DFT results

We ran harmonic transition-state theory on RPBE//rev-vdW-DF2 on the elementary step Al(CH₃CH(CH₂)CH₃)Cl* → Cl* + Al(CH₃CH(CH₂)CH₃)* on the Al/Rh termination of RhAl(110) and found that its log10 of the forward rate constant in s⁻¹ (200 °C) is 11.1, its log10 of the forward rate constant in s⁻¹ (300 °C) is 11.4, its log10 of the forward rate constant in s⁻¹ (400 °C) is 11.5 and its log10 of the backward rate constant in s⁻¹ (300 °C, per site at unit coverages) is 11.4. We ran B2GP-PLYP-D3(BJ)//ωB97X-D3(BJ) on gaseous YCp3 (name: tris(cyclopentadienyl)yttrium) (remark: not checked against measurements; more diffuse functions might bind the anion more) and found that its adiabatic electron affinity is 0.32 eV and its anion vertical detachment energy is 0.25 eV.